DFT results

Calculations on V4Al5 (I4/mmm) with r2SCAN meta-GGA yield a lattice constant a of 8.475 Å, a lattice constant c of 3.565 Å, a density of 4.392 g/cm³, a mean distance to the nearest neighbour of 2.651 Å and a shortest distance between two atoms of 2.614 Å.

With r2SCAN meta-GGA, we obtain for the Ag_Ti defect in TiNb2C2 (C2/c) (substitution level 1/6) a lattice constant a of 5.385 Å, a lattice constant b of 9.462 Å, a lattice constant c of 5.423 Å, a mean distance from the doped site to its 4 nearest neighbours of 2.427 Å and a change in volume per atom of 1.048 %.